crystal  case  functional  remark  result
C2H6 adsorbed on Ru(0001), with a quarter layer of O in hcp hollows (2×2)  coverage 0.99 per nm², intact  vdW-DF2  not checked against measurements  adsorbate binding energy E_b (more negative = stronger binding) -0.31 eV
chlorine adatom on CO-precovered iridium (111) (5.8 × 10¹⁴ CO per cm²)  supercell area of 1.03 nm²  RPBE//rev-vdW-DF2  the same calculation in rev-vdW-DF2 missed its lab check on clean surfaces  adsorption energy ΔE_ads (exothermic negative) -2.34 eV; ΔE_ads relative to the clean surface (positive = weaker adsorption) 0.23 eV
CHF3 on hydroxylated α-Al2O3(0001) with 15.3 bridging OH per nm²  not dissociated, surface concentration 0.73E14 cm-2  HSE06-D3//r²SCAN+rVV10  not checked against measurements  adsorbate binding energy E_b (more negative = stronger binding) -0.37 eV
SiH3(NEt2) adsorbed on α-cristobalite SiO2(101) with 4.9 single silanols per nm²  not dissociated, surface concentration 0.61E14 cm-2  HSE06-D3//r²SCAN+rVV10  the same calculation in r2SCAN+rVV10 missed its lab check  adsorbate binding energy E_b (more negative = stronger binding) -0.89 eV
acetic acid adsorbed on Mo(110), with half a layer of O in threefold hollows (2×1)  not dissociated, surface concentration 0.89E14 cm-2  r²SCAN+rVV10 in VASP  not checked against measurements  adsorbate binding energy E_b (more negative = stronger binding) -1.48 eV
SiPh(OMe)3 adsorbed on hydroxylated anatase TiO2(001), with 4.7 terminal OH per nm²  not dissociated, surface concentration 0.39E14 cm-2  RPBE-D3//r²SCAN+rVV10  not checked against measurements; the real surface's reconstruction is left out  adsorbate binding energy E_b (more negative = stronger binding) -0.96 eV
H2/hydroxylated m-HfO2(-111), OH density 2.3 nm⁻² terminal and 2.3 nm⁻² bridging  not dissociated, surface concentration 0.76E14 cm-2  rev-vdW-DF2//r²SCAN+rVV10  not checked against measurements  adsorbate binding energy E_b (more negative = stronger binding) -0.14 eV
PCl3 adsorbate on a bare silicon (100) substrate, p(2×2) buckled-dimer surface  not dissociated, surface concentration 0.85E14 cm-2  HSE06-D3//r²SCAN+rVV10  the same calculation in r2SCAN+rVV10 missed its lab check; at best metastable, as a reacted form is lower in r2SCAN+rVV10  adsorbate binding energy E_b (more negative = stronger binding) -1.28 eV